{"formula": "4H-SiC", "sg": "P63mc", "case": "Mg on Si's site next to Si on C's site, 4H polytype, charge -1, spin 1/2, on the quasi-cubic site of C and the quasi-cubic site of Si, about C3v symmetry", "xc": "PBEsol on HSE06 geometries", "total spin population on the C atoms [electrons]": 0.36, "total spin population on the Mg atoms [electrons]": 0.07, "total spin population on the Si atoms [electrons]": 0.57}
{"formula": "β-gallium oxide", "sg": "C2/m, monoclinic", "case": "tin–carbon defect pair (Sn_Ga–C_O), charge: 0 e, spin: 1/2, sites: Ga (CN 6, avg. Ga–O 2.00 Å) and O (CN 3, avg. O–Ga 1.87 Å), point group: ~Cs", "xc": "DD-PBE0 on HSE06 geometries", "remark": "this charge is never the stable one", "total spin population on the C atoms [electrons]": 0.82, "total spin population on the Ga atoms [electrons]": 0.02, "total spin population on the O atoms [electrons]": 0.15, "total spin population on the Sn atoms [electrons]": 0.01}
{"formula": "carbon (C)", "sg": "Fd-3m, cubic", "case": "vacancy–tin defect pair (V_C–Sn_C), defect charge 0, electronic spin 1, close to trigonal D_3d symmetry", "xc": "PBEsol on HSE06 geometries", "total spin population on the C atoms [electrons]": 1.96, "total spin population on the Sn atoms [electrons]": 0.04}